Computed values

Q: What does LDA give for Cu₄LaMg₂Sm (space group #187) (+1% uniaxial strain along [0001])?
A: The electronic DOS in a window of about ±0.2 eV centered on the Fermi energy is 2.110 states/eV per atom, the spin polarization near E_F is 73.23 % and the maximum site-projected spin moment is 5.546 μB.

Q: What does vdW-DF-cx give for Nb5Te2 (space group I4/mmm) (+2% biaxial strain in the (001) plane)?
A: The electronic DOS in a window of about ±0.2 eV centered on the Fermi energy is 0.866 states/eV per atom.

Q: What does r2SCAN give for Pt₈Ti (space group #139) (-3% uniaxial strain along [110])?
A: The electronic DOS in a window of about ±0.2 eV centered on the Fermi energy is 0.892 states/eV per atom, the strain energy is 7.849 meV/atom and the uniaxial normal stress (compression negative) is -5.323 GPa.

Task: estimate the MS1 result for CuP₄Pd₃Sr₂ (space group #115).
Answer: electronic DOS in a window of about ±0.2 eV centered on the Fermi energy 0.361 states/eV per atom